Simulation summary

When HfZr3Ni2Ga6 in R3m is calculated with SevenNet-0 (machine-learned potential), the K_0 is 138 GPa. We ran PET-OMat-S (machine-learned potential) on MgTaN2 in R-3m and found that its K_0 is 210 GPa. When RbNa2H3 in Immm is calculated with LDA, the K_0 is 22 GPa. We ran PET-OMAD-S (machine-learned potential) on Rb2PdO2 in Immm and found that its K_0 is 57 GPa. We ran PET-OMat-S (machine-learned potential) on HfTaNi2Ge4 in P4mm and found that its K_0 is 144 GPa. When BaCdAl in I4/mmm is calculated with PBEsol, the K_0 is 25 GPa. When TiV2O4 in Imma is calculated with MACE-MPA-0 (machine-learned potential) (remark: doubtful), the K_0 is 168 GPa. When Fr2CaH4 in I4/mmm is calculated with PBEsol, the K_0 is 17 GPa. When Cd4SSe2Te in R3m is calculated with MACE-MPA-0 (machine-learned potential), the K_0 is 39 GPa. When Sc2SbO2 in I4/mmm is calculated with PBEsol, the K_0 is 90 GPa. We ran PBEsol on AuIrTe2 in R-3m and found that its K_0 is 89 GPa. When ZrTi3Ag2Cu2 in I4mm is calculated with EAM (force field) (remark: doubtful: it relaxed to a cell whose proportions differ from the given one's by over 8%), the K_0 is 102 GPa. We ran PET-OMAD-S (machine-learned potential) on SrPtMg2Si in I4mm and found that its K_0 is 61 GPa. We ran PBEsol on NbPtGe in P63mc and found that its K_0 is 187 GPa. When Li4AuCl3 in Pm-3m is calculated with PET-MAD-S 1.6 (machine-learned potential), the K_0 is 32 GPa. When Ba2Cd3Ge in R-3m is calculated with r2SCAN, the K_0 is 38 GPa.